Computed values

Within PET-OMat-S (machine-learned potential), Cd2Hg2Zn2Se3S3 (Pc) (superlattice with a 2 + 2 repeat) is found to have a bulk modulus B of 50 GPa.
3R-MoSSe (R3m) was studied in PBE+D3(BJ), where its bulk modulus B equals 60 GPa.
Within SevenNet-l3i5 (machine-learned potential), NaAgSe (P4/mmm) (superlattice with a 2 + 2 repeat) is found to have a bulk modulus B of 37 GPa.
EuCd2SbAs (P3m1) (1 + 1 superlattice) was studied in MACE-MPA-0 (machine-learned potential), where its bulk modulus B equals 45 GPa.
Within SevenNet-0 (machine-learned potential), Zn2C2Co3Ni3 (R-3m) (superlattice with a 1 + 1 repeat) is found to have a bulk modulus B of 200 GPa.
TaNbAsP (Pmm2) (superlattice with a 1 + 1 repeat) was studied in MACE-MPA-0 (machine-learned potential), where its bulk modulus B equals 203 GPa.
Within PET-OMat-S (machine-learned potential), Cu3TeSe (P4mm) (superlattice with a 1 + 1 repeat) is found to have a bulk modulus B of 70 GPa.
Within SevenNet-0 (machine-learned potential), Be2Fe2CoNiSi2 (P-4m2) (superlattice with a 1 + 1 repeat) is found to have a bulk modulus B of 195 GPa.
Zn4S2SeTe (Pm) was studied in PBE, where its bulk modulus B equals 58 GPa.
YNiIr (Imma) (superlattice with a 1 + 1 repeat) was studied in PET-OMat-S (machine-learned potential), where its bulk modulus B equals 153 GPa.
Co6NiPd (Pmn21) (superlattice with a 2 + 2 repeat) was studied in EAM (force field), where its bulk modulus B equals 179 GPa.
Within PET-OMat-S (machine-learned potential), HfTiCN (P3m1) is found to have a bulk modulus B of 240 GPa.
Within SevenNet-0 (machine-learned potential), Pb2GeSi (P-4m2) is found to have a bulk modulus B of 43 GPa.
Within PET-OMat-S (machine-learned potential), Ga3SbPAs (Pm) (2 + 2 superlattice) is found to have a bulk modulus B of 56 GPa.
Zr3Nb3Hg2 (R-3) (superlattice with a 2 + 2 repeat) was studied in SevenNet-0 (machine-learned potential), where its bulk modulus B equals 110 GPa.
HfNbO4 (P21) was studied in MACE-MPA-0 (machine-learned potential), where its bulk modulus B equals 195 GPa.